First-principles data

unsupported 5-cation-layer (111) slab cleaved from ferroelectric o-ZrO₂ (Pca21), polar axis c, with 4 × (O added as a peroxide) on each face per 46 Å² cell by one-shot HSE06 on r²SCAN+rVV10 orbitals and geometries (remark: not checked against measurements; includes the effect of the field from its faces' net charge) → slab energy in excess of the bulk crystal and free O₂ at 0 K, divided by the total area of both surfaces 2.161 J m-2, ΔE vs. bulk m-phase (P21/c) and free O₂ at 0 K 679.5 meV per cation, E_ads per O bound as peroxide (vs. bare film + O₂, negative if favorable) 0.654 eV
unsupported 5-cation-layer (111) slab cleaved from ferroelectric o-HfO₂ (Pca21), polar axis c, with 1 HF taken up on each face per 45 Å² cell by r²SCAN on r²SCAN+rVV10 geometries (remark: not checked against measurements; includes the effect of the field from its faces' net charge) → slab energy in excess of the bulk crystal and free HF at 0 K, divided by the total area of both surfaces 0.716 J m-2, ΔE vs. bulk m-phase (P21/c) and free HF at 0 K 262.3 meV per cation, integral adsorption energy per HF, starting from the uncovered film (negative for exothermic uptake) -2.204 eV
unsupported (112) nanosheet comprising 8 cationic layers of t-Hf₀.₅Zr₀.₅O₂ (P42/nmc), indexed on a 3.6 × 3.6 × 5.2 Å cell, Hf and Zr in alternate planes, bare by HSE06 on r²SCAN+rVV10 geometries (remark: not checked against measurements; the film left that phase as it relaxed, and what it became depends on the search) → slab energy in excess of the bulk crystal divided by the total area of both surfaces 1.393 J m-2, E − E(bulk monoclinic P21/c) 523.4 meV per cation, size of the vacuum-level shift from one face to the other 0.01 eV